First-principles data

formula; symmetry; case; functional; remark; magnetization M [Bohr magnetons per atom]; experiment
Co; Fm-3m; spins up-up-down-down; DFT-r2SCAN; -; 0.0; Co (fcc, Fm-3m): saturation moment per atom 1.75 μB (0 K)
BaScCoO6; P312; -; PBEsol+SOC; -; 0.4; -
Sr2FeNbO6; C2/m; -1.2% uniaxial strain along [010]; AM05+U+SOC; not the ground state; 0.5; -
MoCo4Pt; F-43m; +3% biaxial strain in the (001) plane, other dimensions held; DFT (LDA); -; 0.5; -